| Formula | Theory | Result |
|---|---|---|
| I4/mcm CuAl2(110) on P-6m2 InSe(0001) | r2SCAN+rVV10 | shortest nearest-neighbour distance across the interface 2.70 Å; interface dipole potential step ΔV -0.0352 eV |
| Fm-3m Cu(111) on P63/m AcCl3(10-10) | r2SCAN+rVV10 | shortest nearest-neighbour distance across the interface 2.37 Å; interface dipole potential step ΔV 0.316 eV |
| cubic bismuth silicon oxide (100)/trigonal germanium dioxide (10-11) stack | r2SCAN+rVV10 | shortest nearest-neighbour distance across the interface 1.72 Å |
| hexagonal rhodium monotelluride (10-11)/orthorhombic strontium zinc oxide (001) stack | r2SCAN+rVV10 | shortest nearest-neighbour distance across the interface 2.07 Å; interface dipole potential step ΔV 1.40 eV |
| hexagonal magnesium (0001)/rhombohedral RbTmO$_2$ (10-14) stack | r2SCAN+rVV10 | shortest nearest-neighbour distance across the interface 2.01 Å; interface dipole potential step ΔV 2.91 eV |
| Fm-3m Au(111) on P-3m1 Ba5Ta4O15(0001) | r2SCAN+rVV10 | shortest nearest-neighbour distance across the interface 3.16 Å; interface dipole potential step ΔV 1.49 eV |
| P4/mmm TiAl(001) on I-42d MgGeAs2(110) | r2SCAN+rVV10 | shortest nearest-neighbour distance across the interface 2.47 Å; interface dipole potential step ΔV 0.230 eV |
| orthorhombic germanium selenide (001)/orthorhombic La$_3$TaO$_7$ (001) stack | r2SCAN+rVV10 | shortest nearest-neighbour distance across the interface 1.91 Å |
| P6/mmm LaCu2(10-11) on R-3m Ba3V2O8(01-12) | r2SCAN+rVV10 | shortest nearest-neighbour distance across the interface 2.21 Å; interface dipole potential step ΔV 1.19 eV |
| Fm-3m TiN(100) on I4/mmm Tb2O2Te(101), fit 2 | r2SCAN+rVV10 | shortest nearest-neighbour distance across the interface 2.14 Å; interface dipole potential step ΔV 0.800 eV |
| cubic molybdenum (110)/monoclinic alumina (100) stack, coincidence cell 2 | r2SCAN+rVV10 | shortest nearest-neighbour distance across the interface 2.39 Å; interface dipole potential step ΔV 1.45 eV |
| hexagonal niobium nitride (10-10)/orthorhombic strontium zirconate (101) stack, coincidence cell 3 | r2SCAN+rVV10 | shortest nearest-neighbour distance across the interface 2.22 Å; interface dipole potential step ΔV 1.61 eV |
| I41md NbAs(103) on Pnma NdBO3(100), fit 2 | r2SCAN+rVV10 | shortest nearest-neighbour distance across the interface 2.18 Å; interface dipole potential step ΔV 1.55 eV |
| Im-3m Nb(100) on Pnma NaMgF3(101) | r2SCAN+rVV10 | shortest nearest-neighbour distance across the interface 2.25 Å; interface dipole potential step ΔV 1.13 eV |
| tetragonal HfSiS (001)/rhombohedral KErS$_2$ (10-14) stack | r2SCAN+rVV10 | shortest nearest-neighbour distance across the interface 3.09 Å; interface dipole potential step ΔV 0.295 eV |
| cubic niobium (110)/monoclinic indium disilicate (110) stack | r2SCAN+rVV10 | shortest nearest-neighbour distance across the interface 2.15 Å; interface dipole potential step ΔV 0.545 eV |
| Fm-3m Pt(100) on Pm-3m KTaO3(100) | r2SCAN+rVV10 | shortest nearest-neighbour distance across the interface 2.07 Å; interface dipole potential step ΔV 3.38 eV |
| tetragonal Zr$_2$Ni (211)/rhombohedral thallium bismuth sulfide (0001) stack | r2SCAN+rVV10 | shortest nearest-neighbour distance across the interface 2.46 Å; interface dipole potential step ΔV -0.125 eV |
| cubic scandium trialuminide (110)/cubic indium oxide (110) stack | r2SCAN+rVV10 | shortest nearest-neighbour distance across the interface 1.73 Å; interface dipole potential step ΔV -0.266 eV |
| hexagonal magnesium (0001)/cubic sodium telluride (111) stack | r2SCAN+rVV10 | shortest nearest-neighbour distance across the interface 3.12 Å; interface dipole potential step ΔV 1.12 eV |
| cubic Ti$_3$AlN (100)/hexagonal CaIn$_2$P$_2$ (0001) stack, coincidence cell 2 | r2SCAN+rVV10 | shortest nearest-neighbour distance across the interface 2.69 Å; interface dipole potential step ΔV -0.488 eV |
| rhombohedral Pt$_3$Te$_4$ (0001)/orthorhombic La$_4$O$_4$Se$_3$ (100) stack | r2SCAN+rVV10 | shortest nearest-neighbour distance across the interface 3.17 Å; interface dipole potential step ΔV 0.670 eV |
| cubic VRh$_3$ (110)/monoclinic Lu$_2$WO$_6$ (001) stack | r2SCAN+rVV10 | shortest nearest-neighbour distance across the interface 1.83 Å; interface dipole potential step ΔV 0.324 eV |
| tetragonal zirconium trialuminide (101)/orthorhombic molybdenum trioxide (100) stack | r2SCAN+rVV10 | shortest nearest-neighbour distance across the interface 1.74 Å; interface dipole potential step ΔV -2.31 eV |
| cubic scandium monoselenide (100)/orthorhombic gadolinium orthogallate (001) stack | r2SCAN+rVV10 | shortest nearest-neighbour distance across the interface 1.92 Å; interface dipole potential step ΔV -0.0306 eV |
| orthorhombic dicalcium stannide (001)/cubic boron nitride (100) stack | r2SCAN+rVV10 | shortest nearest-neighbour distance across the interface 2.25 Å |
| tetragonal TaMoN (001)/monoclinic scandium niobate (010) stack | r2SCAN+rVV10 | shortest nearest-neighbour distance across the interface 2.08 Å; interface dipole potential step ΔV -0.911 eV |
| hexagonal ruthenium (0001)/rhombohedral strontium nitride iodide (0001) stack | r2SCAN+rVV10 | shortest nearest-neighbour distance across the interface 2.70 Å; interface dipole potential step ΔV 1.28 eV |
| P42/mnm IrO2(110) on Pm-3m Mg3NF3(100) | r2SCAN+rVV10 | shortest nearest-neighbour distance across the interface 1.98 Å; interface dipole potential step ΔV 1.55 eV |
| cubic gold (100)/tetragonal barium orthoplumbate (001) stack | r2SCAN+rVV10 | shortest nearest-neighbour distance across the interface 2.21 Å; interface dipole potential step ΔV 2.50 eV |
| Fm-3m Ag(100) on I4/mmm La2O2Te(101), fit 3 | r2SCAN+rVV10 | shortest nearest-neighbour distance across the interface 2.60 Å; interface dipole potential step ΔV 2.03 eV |
| cubic silver (100)/orthorhombic indium(I) bromide (010) stack | r2SCAN+rVV10 | shortest nearest-neighbour distance across the interface 2.81 Å; interface dipole potential step ΔV 0.672 eV |